Simulation summary

r2SCAN+rVV10 gives As2AuCuRb4 in C2/m, no. 12 a mean electron mass of 0.44 electron masses.
r2SCAN+rVV10 gives BrCs4IO in P21/m, no. 11 a calculated least direct gap with spin-orbit coupling of 2.19 eV.
r2SCAN shifted to the HSE06 gap predicts that Al6MoO16Sr4 in I-4m2, no. 119 has an onset of direct absorption at 1 per μm of 5.64 eV, a calculated onset above band gap of 0.55 eV, an onset of direct absorption at 10 per μm of 6.31 eV, a direct absorption at 589 nm of 0.00 per μm and an efficiency of an ideal solar cell 0.5 μm thick by direct absorption of 0.0 %.
r2SCAN+rVV10 predicts that GeO in Pmn21 has a quadrupole coupling size (O) of 6.33 MHz and a highest NQR line (O) of 1.88 MHz.
r2SCAN+rVV10 predicts that C14H8Cd3N10S6 in P-1, no. 2 has a hole mass (at 12° from the normal to the ac plane) of 6.1 m_e and a hole mass (at 10° from a) of 22 m_e.
r²SCAN predicts that Ni2Rh2Si4Y3 in Immm, no. 71 has an energy of formation of -1.02 eV per atom.
r²SCAN predicts that ScY3 in P-6m2, no. 187 has an interband ε2 (0.5 eV) of 28, an interband ε2 (0.75 eV) of 29, an interband ε2 (1 eV) of 28, an interband ε2 (1.25 eV) of 24, an interband ε2 (1.5 eV) of 22 and an interband ε2 (2 eV) of 20.
r2SCAN+rVV10 predicts that CsKUSe4 in Cmcm has a mean Bader charge (Cs) of 0.80 e, a mean Bader charge (K) of 0.86 e, a mean Bader charge (U) of 1.96 e and a mean Bader charge (Se) of -0.90 e.
r²SCAN predicts that AsCHfV in P-3m1, no. 164 has a unscreened plasma energy of free electrons of 3.21 eV, a lowest plasmon of 21.27 eV, a plasmonic quality −ε1/ε2 at 633 nm of 0.02, a sunlight absorbed by an opaque piece of 45 %, a daylight through a 10 nm film of 27 % and a width of hyperbolic range of 0.00 eV.
r²SCAN gives Al4BaCa in P-3m1, no. 164 a permittivity at 633 nm (ε1) of -6.9 and a permittivity at 633 nm (ε2) of 17.
r²SCAN gives Ga3Zn3Zr2 in Pmmm, no. 47 a shear modulus of 78.5 GPa, a Young's modulus of 191 GPa, a Poisson ratio of 0.22, a density of 7.43 g/cm³, a hydrostatic bulk modulus of 113 GPa and a universal anisotropy index of 0.01.
r²SCAN gives Co2La2Y3 in C2/m, no. 12 a quadrupole coupling size (Co) of 88.6 MHz and a highest NQR line (Co) of 19.0 MHz.